crystal, symmetry, functional, result
Ir2SnSi2, I4/mmm, r²SCAN, Fermi-level DOS including spin-orbit effects 0.33 per eV per atom
CaYTeSe, "R3m, #160", r2SCAN+rVV10, Fermi-level DOS including spin-orbit effects 0.40 per eV per atom
Pt2TiAl, Pmmn, r²SCAN, Fermi-level DOS including spin-orbit effects 0.57 per eV per atom; cohesive energy including spin-orbit coupling 5.67 eV per atom
Tl2MnBr4Cl, "P4/mmm, #123", r2SCAN+U+rVV10, Fermi-level DOS including spin-orbit effects 0.16 per eV per atom
Sc6Sn2O, Fm-3m, r²SCAN, Fermi-level DOS including spin-orbit effects 0.52 per eV per atom
Sr2AgSn3, "Fmmm, #69", r²SCAN, Fermi-level DOS including spin-orbit effects 0.24 per eV per atom
Pd2AuZn4, "I4/mmm, #139", r²SCAN, Fermi-level DOS including spin-orbit effects 0.28 per eV per atom
V2IrN, "R-3m, #166", r²SCAN, Fermi-level DOS including spin-orbit effects 0.52 per eV per atom; cohesive energy including spin-orbit coupling 6.03 eV per atom
RaMgSi, P4/nmm, r²SCAN, Fermi-level DOS including spin-orbit effects 0.08 per eV per atom
ScIrGa5, "P4/mmm, #123", r²SCAN, Fermi-level DOS including spin-orbit effects 0.29 per eV per atom
Pd3InSn2, "P2_1/m, #11", r²SCAN, Fermi-level DOS including spin-orbit effects 0.28 per eV per atom
Sr2IrPt3Al4, "P-4m2, #115", r²SCAN, Fermi-level DOS including spin-orbit effects 0.39 per eV per atom